Simulation summary

Formula	Space group	System	Functional	Remark	Formation energy [eV]
trigonal In₃AlN₃As	P3m1	neutral nitrogen vacancy (site 3 of 3), relative to the pure elements, supercell of 32 atoms	PBEsol	-	2.0
trigonal BaCaAu₂As₂	P-3m1	neutral calcium antisite on the barium site, relative to the pure elements, supercell of 24 atoms	HSE06	doubtful: it includes the strain energy of another functional's geometry	0.6